Simulation summary

marcasite-type iron diphosphide | DFT (r2SCAN) | electron density of states mass: 2.2 m_e | effective density of conduction states at 300 K: 8.1e+19 per cm³ | distance to the next conduction band: 0.30 eV | hole mass: 2.2 m_e | hole density of states mass: 6.0 m_e | effective density of valence states at 300 K: 3.7e+20 per cm³
monoclinic CsTlCoCl₆ (space group C2, No. 5) | r2SCAN+U+rVV10 | electron density of states mass: 1.8 m_e | effective density of conduction states at 300 K: 5.9e+19 per cm³ | distance to the next conduction band of its spin: 0.09 eV | hole mass: 13 m_e | hole density of states mass: 9.7 m_e | effective density of valence states at 300 K: 7.5e+20 per cm³
trigonal Na₂Sn(PO₄)₂ (space group P3̄, No. 147) | DFT (r2SCAN) | electron density of states mass: 0.63 m_e | effective density of conduction states at 300 K: 1.3e+19 per cm³ | distance to the next conduction band: 2.10 eV | hole mass: 4.8 m_e | hole density of states mass: 9.1 m_e | effective density of valence states at 300 K: 6.9e+20 per cm³
monoclinic Cs₄AsBr (space group C2/c, No. 15) | r2SCAN+rVV10 | electron density of states mass: 0.25 m_e | effective density of conduction states at 300 K: 3.1e+18 per cm³ | distance to the next conduction band: 1.10 eV | hole mass: 6.2 m_e | hole density of states mass: 9.3 m_e | effective density of valence states at 300 K: 7.2e+20 per cm³
orthorhombic K₄BiH (space group Cmcm, No. 63) | r2SCAN+rVV10 | electron density of states mass: 0.70 m_e | effective density of conduction states at 300 K: 1.5e+19 per cm³ | distance to the next conduction band: 0.16 eV | hole mass: 1.5 m_e | hole density of states mass: 2.9 m_e | effective density of valence states at 300 K: 1.2e+20 per cm³
CaMn2(PO4)2 (space group C2/c) | r2SCAN+U | electron density of states mass: 0.37 m_e | effective density of conduction states at 300 K: 5.7e+18 per cm³ | distance to the next conduction band of its spin: 0.28 eV | distance to the conduction bottom of the other spin: 0.14 eV | hole mass: 41 m_e | hole density of states mass: 11 m_e
hexagonal Cs₂Mo₃O₉(SeO₃) (space group P6₃, No. 173) | DFT (r2SCAN) | electron density of states mass: 15 m_e | effective density of conduction states at 300 K: 1.5e+21 per cm³ | distance to the next conduction band: 0.00 eV | hole mass: 30 m_e | hole density of states mass: 14 m_e | effective density of valence states at 300 K: 1.3e+21 per cm³
cubic silica (space group I4̄3m, No. 217) | DFT (r2SCAN) | electron density of states mass: 0.62 m_e | effective density of conduction states at 300 K: 1.2e+19 per cm³ | distance to the next conduction band: 2.98 eV | hole mass: 15 m_e | hole density of states mass: 18 m_e | effective density of valence states at 300 K: 1.9e+21 per cm³
monoclinic K₂AcUSe₄ (space group P2/m, No. 10) | r2SCAN+rVV10 | electron density of states mass: 0.38 m_e | effective density of conduction states at 300 K: 5.9e+18 per cm³ | distance to the next conduction band of its spin: 0.08 eV | distance to the conduction bottom of the other spin: 0.29 eV | hole mass: 0.87 m_e | hole density of states mass: 1.4 m_e
monoclinic V₃O₄F₂ (space group Pc, No. 7) | r2SCAN+U | electron density of states mass: 1.8 m_e | effective density of conduction states at 300 K: 6e+19 per cm³ | distance to the next conduction band of its spin: 0.10 eV | distance to the conduction bottom of the other spin: 1.28 eV | hole mass: 6.1 m_e | hole density of states mass: 7.9 m_e
tetragonal Rb₂SrI₂Cl₂ (space group I4/mmm, No. 139) | r2SCAN+rVV10 | electron density of states mass: 0.37 m_e | effective density of conduction states at 300 K: 5.5e+18 per cm³ | distance to the next conduction band: 0.59 eV | hole mass: 3.7 m_e | hole density of states mass: 5.2 m_e | effective density of valence states at 300 K: 2.9e+20 per cm³
orthorhombic YAg₅Te₄ (space group Immm, No. 71) | r2SCAN+rVV10 | electron density of states mass: 0.087 m_e | effective density of conduction states at 300 K: 6.5e+17 per cm³ | distance to the next conduction band: 0.56 eV | hole mass: 0.18 m_e | hole density of states mass: 0.39 m_e | effective density of valence states at 300 K: 6e+18 per cm³